{"formula": "O vacancy near the Si(001)/SiO₂ boundary (model no. 2)", "case": "5.2 Å from interface 1 on the amorphous SiO₂ side", "xc": "HISS", "remark": "one site in one model; one charge is only metastable; the same calculation in HSE06 missed its lab check", "transition level above valence band of Si (+2/0) [eV]": -0.38, "transition level above valence band of Si (+1/0) [eV]": -1.43}